With PET-OMat-S (machine-learned potential), we obtain for Bi2RhY (C2/m) a Hill shear modulus of 9.55 GPa, a modulus of elasticity (Hill average) of 27.10 GPa, a Poisson's ratio (Hill) of 0.420, a polycrystalline longitudinal elastic wave velocity v_l of 2.626 km/s, a polycrystalline shear wave velocity of 0.978 km/s and a θ_D^el of 112.5 K.
Calculations on CrSi2Ti2 (P4/mbm) with SevenNet-0 (machine-learned potential) yield a Hill shear modulus of 57.56 GPa, a modulus of elasticity (Hill average) of 155.0 GPa, an elastic stiffness coefficient c11 of 241.3 GPa, an elastic stiffness coefficient c12 of 128.2 GPa, an elastic stiffness coefficient c13 of 146.8 GPa and an elastic stiffness coefficient c33 of 191.2 GPa.
Calculations on Al2Se3 (Cmc21) with PET-OMat-S+D3(BJ) (machine-learned potential) yield a Hill shear modulus of 20.96 GPa, a modulus of elasticity (Hill average) of 52.85 GPa and a Poisson's ratio (Hill) of 0.260.
Calculations on La2P3Pd4 (I-4m2) with MACE-MPA-0 (machine-learned potential) yield a Hill shear modulus of 36.71 GPa, a modulus of elasticity (Hill average) of 99.11 GPa, an elastic stiffness coefficient c11 of 164.3 GPa, an elastic stiffness coefficient c12 of 81.15 GPa, an elastic stiffness coefficient c13 of 79.75 GPa and an elastic stiffness coefficient c33 of 181.1 GPa.